When wurtzite AlN with Ca on 8.33% of the cation sites and Si on 8.33% of the cation sites ((0001) film at -1% biaxial strain, one quasi-random Al40Ca4Si4N48 cell) is calculated with GGA-PBEsol (remark: the same calculation in r2SCAN+rVV10 missed its lab check), the k_t² is 5.9 %.